Calculated properties

G0W0 with spin-orbit coupling run on BaSiH₄ [Pnma] finished: computed band gap = 3.11 eV
r²SCAN run on ZrPd₆Sn [Fm3̄m] finished: magnetic moment = 0.00 μB/atom
r²SCAN run on Pa₂ZrN₃ [P6₃/mmc] finished: density = 11.70 g/cm³, energy above competing phases = 56 meV/atom, cohesive energy = 7.25 eV/atom, states at Fermi level = 0.38 per eV per atom
r²SCAN run on NaY₂Al₇C₇ [R3m] finished: density = 3.54 g/cm³, energy above competing phases = 56 meV/atom, cohesive energy = 5.49 eV/atom
HSE run on LiMg₂GaTe₄ [Pmn2₁] finished: computed least direct gap = 2.82 eV, computed band gap with spin-orbit coupling = 2.34 eV
r²SCAN run on Hf₆Tl₃C₄ [P6̄m2] finished: magnetic moment = 0.00 μB/atom
revTPSS run on breithauptite (NiSb) [P63/mmc] finished: density = 8.77 g/cm³, states at Fermi level = 0.53 per eV per atom [experiment: density 8.23 g/cm³ (breithauptite, specific gravity)]
GGA-PBEsol run on CaHf4CN4 [R-3m] finished: magnetic moment = 0.00 μB/atom
the study of a defect (r2SCAN, against HSE06's band edges, with one trapped carrier's self-interaction removed) run on Li₂Y₁₄IrO₁₄I₇Br₁₂ [P1̄], calcium dopant on an yttrium site finished: defect's formation energy in mid-gap, under the growth that favours it = -0.40 eV
r2SCAN+rVV10 run on Cs₂AgNdCl₆(1 1 0) surface [Fm3̄m] finished: surface energy = 0.28 J/m2
r2SCAN+rVV10 run on Hf₂Pt₂SnGe(1 0 1) surface [P4̄m2] finished: surface energy = 2.01 J/m2
r2SCAN+rVV10 run on AlB₃O₆ [P2₁/c] finished: density = 2.85 g/cm³, energy above competing phases = 52 meV/atom, cohesive energy = 6.69 eV/atom
r²SCAN run on Fe₅Pd₃(1 1 1) surface [C2/m] finished: work function = 4.62 eV
r²SCAN run on zircon-type ScAsO₄ finished: volume = 11.5 Å³/atom
r²SCAN run on La₂Ni₂Zn [Immm] finished: magnetic moment = 0.00 μB/atom
GGA-PBEsol run on TmV17B36 [P6/mmm] finished: bulk modulus = 290 GPa